1. α-quartz SiO₂(101̄0) with 7.6 vicinal silanols per nm², reaction O-H* + InMe3 → O-InMe2* + CH4 (first ligand exchange), 1.31 nm² supercell: ωB97M-V//r²SCAN+rVV10 (remark: not checked against measurements) ΔE_ads before reaction (negative if bound) -0.78 eV, reaction energy ΔE, separated reactants → separated products -2.07 eV, ΔE_rxn from the separated reactants to the adsorbed products, prior to desorption -2.26 eV, energy cost of desorbing the gaseous product from the surface 0.20 eV